Simulation summary

polar Pca2_1 Hf0.5Zr0.5O2(001) slab between the Ti faces of two TiN(111) electrodes shorted together, 8 cation planes thick, ordered alloy, rock-salt TiN strained to fit the film, abrupt single-domain model, polarization counted from cubic fluorite, polarized from bottom to top, with one O vacancy between cation planes 2 and 3 from the bottom, on a site that is threefold in the bulk, one per 79 Å², neutral cell by r²SCAN+rVV10 (remark: not checked against measurements; the film became distorted at an interface) → relaxed vacancy–Zr nearest-neighbor distance 2.19 Å, relaxed vacancy–O nearest-neighbor distance 2.33 Å, relaxed vacancy–Hf nearest-neighbor distance 1.87 Å